Computed values

Q: What does r2SCAN+rVV10 give for tungsten oxytetrabromide (space group I4)?
A: The stiffness matrix element C11 is 21.9 GPa, the stiffness matrix element C12 is 12.0 GPa, the stiffness matrix element C13 is 8.8 GPa, the stiffness matrix element C33 is 77.6 GPa, the stiffness matrix element C44 is 9.7 GPa and the stiffness matrix element C66 is 16.4 GPa.

Task: estimate the r2SCAN+rVV10 result for C₆H₄KN₃O₃S (space group P2₁2₁2₁).
Answer: avg. Bader vol. (K) 19.7 Å³, avg. Bader vol. (C) 10.6 Å³, avg. Bader vol. (O) 16.8 Å³, avg. Bader vol. (N) 12.9 Å³, avg. Bader vol. (H) 5.8 Å³ and avg. Bader vol. (S) 4.9 Å³

Task: estimate the DFT-r2SCAN result for Na₂Pd₃S₄ (space group Fddd).
Answer: d_NN(Pd–S) 2.33 Å and d_NN(Na–S) 2.96 Å

Q: What does DFT-r2SCAN give for La5AgSn3 (space group P63/mcm)?
A: The μ_0M is 0.080 T and the degree of spin polarisation at the Fermi energy is 82 %.

Q: What does DFT-r2SCAN give for thallium fluoroberyllate (space group Pnma)?
A: The effective electron mass in the b direction is 0.63 m_e, the effective mass of electrons along the crystallographic a axis is 0.69 m_e and the effective electron mass in the c direction is 0.72 m_e.

Q: What does r2SCAN+rVV10 shifted to the HSE06 gap give for BaBiSe3 (space group C2/m)?
A: The n_b(589 nm) is 3.60, the refractive index at 589 nm in a direction 34° from the a axis is 3.65 and the n (λ = 589 nm, E at 12° to c) is 3.96.

Q: What does r2SCAN+rVV10 give for C₁₃H₁₄FNO₂S₂Si (space group P1̄)?
A: The electron occupation of the 2p subshell per carbon atom is 3.0, the VBM-referenced center of mass of the occupied C 2p partial DOS is -3.90 eV, the electron occupation of the 2p subshell per oxygen atom is 4.8, the VBM-referenced center of mass of the occupied O 2p partial DOS is -3.60 eV, the electron occupation of the 3p subshell per sulfur atom is 2.7 and the VBM-referenced center of mass of the occupied S 3p partial DOS is -4.53 eV.

Q: What does DFT-r2SCAN give for beta-uranyl sulfate?
A: The m_h* (13° from c*) is 5.2 m_e, the effective mass of holes in the b direction is 6.6 m_e and the hole mass 13° off the a-axis is 10 m_e.

Q: What does r2SCAN shifted to the HSE06 gap give for CdBO₂(OH) (space group P2₁/c)?
A: The zero-frequency electronic refractive index is 1.73, the high-frequency dielectric constant is 2.98, the real refractive index (589 nm) is 1.74, the zero-frequency electronic birefringence Δn(0) is 0.085, the Δn(589 nm) is 0.089 and the ν_d is 55.

Task: estimate the r2SCAN+rVV10 result for BaMgHgCl₆ (space group P312).
Answer: d_NN(Mg–Cl) 2.51 Å, d_NN(Hg–Cl) 2.67 Å and d_NN(Ba–Cl) 3.07 Å

Task: estimate the r2SCAN+rVV10 result for TlScSe₂ (space group P6₃/mmc).
Answer: CBM effective mass 1.00 m_e

Task: estimate the r2SCAN+rVV10 result for Cs₂Pd₂NpTe₄ (space group C2/m).
Answer: local magnetic moment on Pd -0.13 μB and local magnetic moment on Np 3.53 μB

Q: What does DFT-r2SCAN give for CaPd2GeSi (space group P4/nmm)?
A: The theoretical band-gap energy is 0.00 eV.

Q: What does DFT-r2SCAN give for AgCo₅S₈ (space group F4̄3m)?
A: The Re(ε) at 633 nm is 9.6 and the Im(ε) at 633 nm is 13.

Task: estimate the r2SCAN+rVV10 result for V2MoSe2S4 (space group P3m1).
Answer: formation energy from the elements -0.93 eV/atom

Q: What does DFT-r2SCAN give for TmPdSn (space group Pnma)?
A: The mean Bader charge on thulium atoms is 1.64 e, the mean Bader charge on palladium atoms is -1.23 e and the mean Bader charge on tin atoms is -0.41 e.

Task: estimate the DFT-r2SCAN result for VMn₄Ga₃ (space group P4/mmm).
Answer: L* 77, CIELAB a* 3, CIELAB b* 2 and chroma C* 4

Q: What does DFT-r2SCAN give for HoRhIn₅ (space group P4/mmm)?
A: The V/N is 22.6 Å³ per atom.

Q: What does r2SCAN+U give for La₃AgFe₄O₁₂ (space group Pm)?
A: The V/N is 11.7 Å³ per atom.

Q: What does DFT-r2SCAN give for Y₂AgZn₇ (space group P4̄m2)?
A: The Fermi-level DOS projected onto Y 4d orbitals (per eV per Y atom) is 1.27, the Fermi-level DOS projected onto Ag 4d orbitals (per eV per Ag atom) is 0.053 and the Fermi-level DOS projected onto Zn 3d orbitals (per eV per Zn atom) is 0.010.

Task: estimate the DFT-r2SCAN result for Sc₅Pt₄Zn (space group P4/mmm).
Answer: d_NN(Sc–Pt) 2.84 Å and d_NN(Sc–Zn) 2.88 Å

Task: estimate the DFT-r2SCAN result for NaGdHgF₆ (space group P3).
Answer: magnetic moment per atom 0.78 μB per atom

Task: estimate the r2SCAN+rVV10 result for CsLiThBr6 (space group P-31c).
Answer: VBM-referenced center of mass of the occupied Br 4p partial DOS -0.91 eV

Task: estimate the DFT-HSE06 result for C15H12AgF3N4O3S (space group P-1).
Answer: theoretical band-gap energy 3.97 eV